Computed values

compound  system  functional  remark  quadrupole coupling C_Q of ⁷¹Ga [MHz]
a-InGaZnO4 obtained at a quenching rate of 3 K ps⁻¹  Ga atom (bonded to 5 O; 2.92 Å from the defect) at an O vacancy holding one H (charge -1; as H on metal; the missing O was bonded to 3 In; nearest metals In at 1.6 Å, In at 2.1 Å, In at 2.2 Å, Ga at 2.9 Å and Ga at 3.5 Å)  HSE06 on r²SCAN geometries  such values missed their lab check; a learned potential made the glass; metals trap two of the electrons, and in HSE06 such forms are almost never as stable as charge +1  -15.8